DFT results

Crystal & Space group & System & lab value & Theory & Remark & Result \\
\hline
IrPt & P4/mmm, tetragonal & - & - & PBEsol & - & density ρ 22.11 g/cm3; average distance from each atom to its closest neighbor 2.737 Å; a-axis lattice constant 2.746 Å; unit-cell parameter c 3.858 Å; average Ir-site bond length (12 nearest neighbors) 2.740 Å \\
Zr3SiO8 & Amm2, orthorhombic & - & - & r²SCAN & doubtful & directional harmonic mean hole mass ⟨1/m_h*⟩⁻¹ 3.295 mₑ \\
CuAu-type NiPt & - & - & - & RPBE & - & cell volume per atom 13.7 A^3/atom \\
Ca3VO4 & Pm-3m, cubic & - & - & PBE & - & directional harmonic mean hole mass ⟨1/m_h*⟩⁻¹ 3.406 mₑ; largest single-site spin moment (m_max) 2.931 μB \\
rock-salt HfN & Fm-3m & - & bulk modulus 306 GPa (rock salt, from single-crystal elastic constants) & LDA & - & bulk modulus B 306 GPa \\
IrMoO5 & Amm2, orthorhombic & (001) in-plane biaxial strain of +3% & - & SevenNet-l3i5 (machine-learned potential) & - & elastic strain energy 33.66 meV/atom; mean in-plane normal stress in the tension-positive convention 12.50 GPa \\
LiCdCoF6 & P-31c, trigonal & ferromagnetic & - & PBEsol & - & magnetization M 0.44 μB per atom \\
ordered Ta0.2Nb0.8N & Cm, monoclinic & -1% [001] uniaxial strain & - & r²SCAN & - & distance from N to its farthest first-shell neighbor 2.239 Å; mean strain normal to the load axis 0.218 % \\
half-Heusler MgAuSn & - & - & - & PBE & - & DOS within ~0.2 eV of E_F 0.350 states/eV per atom; Fermi velocity averaged over the Fermi surface 9.777 10⁵ m/s; Drude plasma energy ħω_p averaged over directions 6.364 eV; direction-averaged ρλ 12.65 10⁻¹⁶ Ω m² \\
Ca2Ta2O7 & Fd-3m & +1.5% biaxial strain in the (111) plane & - & HSE06@PBE & - & computed E_g (direct) 4.278 eV \\
ScBN2 & Pna2_1, orthorhombic & - & - & PET-OMAD-S (machine-learned potential) & - & cell volume per atom 9.0 A^3/atom \\
In3GaP3Sb & Pm, monoclinic & +0.5% [010] uniaxial strain & - & PBEsol & - & elastic strain energy 0.143 meV/atom; uniaxial stress (+ tensile, − compressive) 0.389 GPa \\
rhombohedral LaAlO3 & R-3c & +2.4% uniaxial strain along [1-100] & unstrained LaAlO3 (perovskite, R-3c): density 6.532 g/cm³ (from unit-cell volume); unstrained LaAlO3 (pseudocubic perovskite, R-3c): a = 3.792 Å (single crystal, pseudocubic cell) & LDA & - & a-axis lattice constant 5.394 Å; unit-cell parameter c 12.91 Å; density ρ 6.658 g/cm3; average distance from each atom to its closest neighbor 2.008 Å; shortest center-to-vertex distance in the La coordination polyhedron 2.486 Å; distance from La to its farthest first-shell neighbor 2.912 Å \\
NbTeSe & - & two-dimensional (2D) nanosheet & - & r2SCAN+rVV10 & doubtful: it includes the strain energy of another functional's geometry & ΔH_f -0.66 eV/atom \\
Ta2WCN2 & Pm, monoclinic & (010) in-plane biaxial strain of +1.2% & - & PET-MAD-S 1.6 (machine-learned potential) & - & elastic strain energy 6.037 meV/atom; mean in-plane normal stress in the tension-positive convention 7.273 GPa \\
EuRuGe2 & Pnma, orthorhombic & - & - & PBE+U & - & largest single-site spin moment (m_max) 6.700 μB \\
W2MoS4Se2 & P3m1 & - & - & PBE+D3(BJ) & - & a-axis lattice constant 3.198 Å; unit-cell parameter c 18.41 Å; density ρ 7.636 g/cm3; average distance from each atom to its closest neighbor 2.435 Å; shortest center-to-vertex distance in the Se coordination polyhedron 2.527 Å; distance from Se to its farthest first-shell neighbor 2.529 Å \\
Au3Ge & Fm-3m & on the lattice of Au3Cd & - & PBEsol & - & DOS within ~0.2 eV of E_F 0.191 states/eV per atom; Fermi velocity averaged over the Fermi surface 11.51 10⁵ m/s \\
KYMn2O6 & P-6m2, hexagonal & - & - & SevenNet-l3i5 (machine-learned potential) & - & wavenumber of the lowest-lying optical phonon at the Brillouin zone centre (negative if imaginary) -268.2 cm^-1 \\
ordered In0.5Ga0.5P & P3m1, trigonal & - & - & PET-MAD-S 1.6 (machine-learned potential) & - & wavenumber of the lowest-lying optical phonon at the Brillouin zone centre (negative if imaginary) 66.22 cm^-1 \\
NdFeAgSi3 & P-6m2, hexagonal & - & - & PBE & - & ΔH_f -0.22 eV/atom \\
Ta2MoVC4 & C2/m & -1% biaxial strain in the (001) plane & - & PBEsol & - & DOS within ~0.2 eV of E_F 0.366 states/eV per atom; elastic strain energy 4.999 meV/atom; mean in-plane normal stress in the tension-positive convention -7.369 GPa \\
NaAgSe & P4/nmm, tetragonal & (001) in-plane biaxial strain of +0.75% & - & LDA & - & a-axis lattice constant 4.162 Å; unit-cell parameter c 7.045 Å; density ρ 5.711 g/cm3; average distance from each atom to its closest neighbor 2.783 Å; shortest center-to-vertex distance in the Ag coordination polyhedron 2.726 Å; distance from Ag to its farthest first-shell neighbor 3.167 Å \\
Mg4TiSnO8 & F-43m & - & - & PW91 & - & computed energy band gap 3.10 eV \\
RuAl2 & I4/mmm, tetragonal & at a pressure of 12 GPa & - & MACE-MPA-0 (machine-learned potential) & - & cell volume per atom 13.0 A^3/atom \\
pyrite-type MgTe2 & - & (111) in-plane biaxial strain of +1.5% & - & PBE & - & wavenumber of the lowest-lying optical phonon at the Brillouin zone centre (negative if imaginary) 55.06 cm^-1 \\
Hf3SnO8 & P4/mmm, tetragonal & - & - & HSEsol & - & computed E_g (direct) 2.996 eV \\
Tl2YAuCl6 & Fm-3m, cubic & - & - & PBE & - & cell volume per atom 30.6 A^3/atom \\
GaAlP2 & P-4m2 & -1.2% biaxial strain in the (110) plane & - & rSCAN & - & elastic strain energy 2.775 meV/atom; mean in-plane normal stress in the tension-positive convention -1.789 GPa \\
BaMg2Bi2 & P-3m1 & - & - & HSE06@PBE & - & computed E_g (direct) 1.059 eV \\
GeSb2SeTe3 & - & two-dimensional (2D) nanosheet, ε_xx = +1%, other strain components zero, x ∥ shortest lattice vector & - & LDA & doubtful & CBM depth below vacuum 5.08 eV \\
PbSi5Ge4C2 & Cm & +1.5% biaxial strain in the (001) plane & - & LDA & - & DOS within ~0.4 eV of E_F 0.118 states/eV per atom \\